Calculated properties

FeO(OH) in Pm was studied in r2SCAN+U (remark: the magnetic order is undecided), where its net magnetic moment equals 0.00 μB/atom.
ThOsO4Cl4 in F-43m was studied in r2SCAN+rVV10, where its net magnetic moment equals 0.00 μB/atom.
Within DFT-r2SCAN, Lu6NiTl2 in Immm is found to have a formation energy of -0.30 eV/atom.
Ca4PbO5 in P21/m was studied in r2SCAN+rVV10, where its formation energy equals -2.84 eV/atom.
KPdF3 in Pm-3m was studied in DFT-HSE06, where its theoretical band gap equals 3.61 eV.
YU4N5 in P4/nmm (no spin) was studied in DFT-r2SCAN, where its bulk modulus equals 223 GPa.
Within DFT-r2SCAN, Ba2SrSb2 in Pnma is found to have a net magnetic moment of 0.00 μB/atom.
LiSmSb2 in I4/mmm was studied in DFT-r2SCAN, where its density equals 6.55 g/cm³ and its states at Fermi level equals 0.153 per eV per atom.